Simulation summary

LiB$_{3}$N$_{3}$Br [P-6] | HSE06 | theoretical smallest direct band-gap energy E$_{g}$,dir: 5.23 eV
NaDyTi$_{2}$O$_{6}$ [P2$_{1}$/m] | r2SCAN, of the electrons alone, at long wavelengths | refractive index: 2.382 | refractive index anisotropy (Δn): 0.159